Computed values

We ran r²SCAN molecular dynamics on the recoil ejection of Cl from the surface of surface of amorphous HfO<sub>2</sub>, initially bare, where 0.8 O per nm² are each replaced by 2 Cl (Cl atom 0.44 Å below the topmost atom, with 2 Cl-Hf bonds to the surface, 7.342 eV recoil along the outward surface normal, 1.19 nm² cell, 0 K, single trajectory) (remark: the fragment may still share charge with the slab where its flight was stopped; a learned potential made the glass) and found that its local moment μ_Cl (within atomic spheres, t = 8.53 fs) is 0.00 Bohr magnetons, its local moment μ_Cl (within atomic spheres, t = 17.82 fs) is 0.00 Bohr magnetons, its local moment μ_Cl (within atomic spheres, t = 26.27 fs) is 0.00 Bohr magnetons, its local moment μ_Cl (within atomic spheres, t = 37.38 fs) is 0.00 Bohr magnetons, its local moment μ_Cl (within atomic spheres, t = 49.59 fs) is 0.00 Bohr magnetons and its local moment μ_Cl (within atomic spheres, t = 62.9 fs) is 0.00 Bohr magnetons.
We ran r²SCAN molecular dynamics on the recoil ejection of Cl from the surface of initially bare Ge(100), with buckled dimers (p(2×2)), then modified (added Cl: 1.6 per nm²) (kick along the outward normal to the Cl atom, which has 1 Cl-Ge bond to the surface and is outermost, 1.28 nm² cell at 0 K, one trajectory after a recoil of 4.011 eV) and found that its local moment μ_Cl (within atomic spheres, t = 13.16 fs) is 0.00 Bohr magnetons, its local moment μ_Cl (within atomic spheres, t = 24.93 fs) is 0.00 Bohr magnetons, its local moment μ_Cl (within atomic spheres, t = 42.28 fs) is 0.00 Bohr magnetons, its local moment μ_Cl (within atomic spheres, t = 64.3 fs) is 0.37 Bohr magnetons and its local moment μ_Cl (within atomic spheres, t = 90.46 fs) is 0.42 Bohr magnetons.